orthorhombic BaSrTi2O6 [Amm2] / DFT (PBEsol) (remark: doubtful: it includes the strain energy of another functional's geometry) / energy relative to the Imm2 ordering -6.096 meV/atom
monoclinic Hf2ZrTiO8 [Pm], -1.5% biaxial strain parallel to (001) / DFT (PBEsol) / strain energy per atom 3.695 meV/atom / direction-averaged in-plane stress σip (positive for tension) -3.362 GPa